First-principles data

formula, theory, remark, static dielectric constant
amorphous 54.9SiO₂-9.9Al₂O₃-19.8SrO-15.4TiO₂ (mol%), r2SCAN, a learned potential made the glass, 7.546
a-As₁₈Se₄₃S₃₉, r2SCAN, a learned potential made the glass, 9.723
a-In₁₆Ge₁₂Te₇₂, r2SCAN, a learned potential made the glass, 29.867
a-As₄₉Sb₁₆S₂₂Se₁₃, r2SCAN, a learned potential made the glass, 18.629
amorphous La36Hf35Ta29 oxide, r2SCAN, a learned potential made the glass, 19.978
amorphous Ta83La17 oxide, r2SCAN, a learned potential made the glass, 17.801
amorphous 90SiO₂-10MgO (mol%), r2SCAN, a learned potential made the glass, 4.457
amorphous 80.2SiO₂-19.8B₂O₃ (mol%), r2SCAN, a learned potential made the glass, 3.592
amorphous 67.5ZnO-16.6Ga₂O₃-7.9Al₂O₃-7.9In₂O₃ (mol%), r2SCAN, a learned potential made the glass, 12.415
amorphous Hf59La30Ba11 oxide, r2SCAN, a learned potential made the glass, 21.862
amorphous 42.2Al₂O₃-43.8SiO₂-14.1B₂O₃ (mol%), r2SCAN, a learned potential made the glass, 5.566
a-Si₀.₉₂B₀.₀₈O₀.₁₂₁N₁.₂₂₆, r2SCAN, a learned potential made the glass, 7.909
amorphous Si50Li25Sr25 oxide, r2SCAN, a learned potential made the glass, 7.974
a-Si₀.₉₁Ca₀.₀₉O₀.₇₂₈N₀.₇₈₈, r2SCAN, a learned potential made the glass, 7.528
amorphous Sn41Zn39Ga20 oxide, r2SCAN, a learned potential made the glass, 13.796
amorphous Al64Ti16Hf13La7 oxide, r2SCAN, a learned potential made the glass, 14.590
amorphous 87.6HfO₂-12.4Al₂O₃ (mol%), r2SCAN, a learned potential made the glass, 17.443
amorphous 77.9SnO₂-16.3Ga₂O₃-5.8SiO₂ (mol%), r2SCAN, a learned potential made the glass, 13.692
amorphous Hf76La14Al10 oxide, r2SCAN, a learned potential made the glass, 18.486
a-Hf₀.₈Al₀.₁₅Zr₀.₀₅O₁.₂₃₈N₀.₄₅₈, r2SCAN, a learned potential made the glass, 21.773
a-Si₀.₆₄Al₀.₃₆O₁.₅₆N₀.₁₇₃, r2SCAN, a learned potential made the glass, 5.582
amorphous 67.5TiO₂-23.2Nb₂O₅-9.3Ta₂O₅ (mol%), r2SCAN, a learned potential made the glass, 25.072
amorphous Zr44Y28Hf15Si13 oxide, r2SCAN, a learned potential made the glass, 17.648
a-Ge₁₃Se₈₇, r2SCAN, a learned potential made the glass, 7.641
a-Si₃₈Te₃₇Se₂₅, r2SCAN, a learned potential made the glass, 7.936
a-Si₀.₆₅Al₀.₂₃Ba₀.₁₂O₁.₃₀₆N₀.₃₀₆, r2SCAN, a learned potential made the glass, 8.128
amorphous 40SiO₂-31HfO₂-29ZrO₂ (mol%), r2SCAN, a learned potential made the glass, 11.443
amorphous 89.5SiO₂-10.5La₂O₃ (mol%), r2SCAN, a learned potential made the glass, 6.957
amorphous 61.8SiO₂-33.5GeO₂-4.7B₂O₃ (mol%), r2SCAN, a learned potential made the glass, 4.385
amorphous Hf56Si38Al6 oxynitride with 43% N, r2SCAN, a learned potential made the glass, 15.140
a-Ge₂₄Se₅₄Te₂₂, r2SCAN+rVV10, a learned potential made the glass, 12.8
a-Al₀.₄₇Mg₀.₂₁Ca₀.₂Si₀.₁₂O₁.₀₇₁N₀.₁₈₉, r2SCAN, a learned potential made the glass, 9.305